Simulation summary

compound & space group & system & theory & remark & result \\
\hline
ZrOsP & P-62m & interstitial H & DFT-r2SCAN & - & M_tot(host cell + one H atom) − M_tot(host cell) 0.00 Bohr magnetons \\
Ti₃Tc₂Al intermetallic & #123 & - & DFT-r2SCAN & - & ΔE_f -0.58 eV/atom \\
Cd₅Se₄S & #156 & - & G₀W₀@r2SCAN (with r2SCAN's spin-orbit coupling added) & - & calculated lowest direct G₀W₀ quasiparticle gap including SOC 1.68 eV; calculated G0W0+SOC direct–fundamental gap difference 0.00 eV \\
RuMo₇S₁₆ (ruthenium molybdenum sulfide) & #38 & - & r2SCAN+rVV10 & - & ΔE_f -0.87 eV/atom \\
Fe4Pt & I4/m & (101) surface & DFT-r2SCAN & - & work function 4.03 eV \\
SrGaAlSe4 & P4/nbm & - & DFT-r2SCAN & - & magnetic moment per atom 0.00 μ_B/atom \\
Zr₂SiAs₃ & #115 & (001) facet & DFT-r2SCAN & on (001), next to As & DFT-r2SCAN reaction barrier for H₂ dissociation starting from the free molecule and clean surface 1.027 eV; dissociative chemisorption energy of H₂ with fragments on neighbouring sites at the r²SCAN level -0.43 eV; r2SCAN TS energy for H₂ dissociation relative to the gas-phase molecule and clean surface 1.03 eV \\
MgNb₂O₄ (magnesium niobium oxide) & #57 & - & DFT-HSE06 & - & average volume per atom 11.2 Å^3/atom \\